At the rigid-ion Morse (force field) level, tetragonal BaTiO3 (P4mm) (+0.5% biaxial strain in the (100) plane) (remark: doubtful) shows a strain energy Es of 0.411 meV atom⁻¹ and an average in-plane stress (tensile positive) of 1.024 GPa. According to PBE+D3(BJ), hexagonal MoReSe4 (P-6m2) has an atomic volume of 19.4 A^3/atom. At the rigid-ion Morse (force field) level, rhombohedral Cr3FeO6 (R3) (biaxial ε∥ = -3%, (0001) plane) shows an atomic volume of 9.4 A^3/atom. At the HSE06@PBE level, orthorhombic Ca3PbF8 (Cmmm) (+3% biaxial strain in (001), no Poisson relaxation) shows a calculated electronic band gap of 6.42 eV.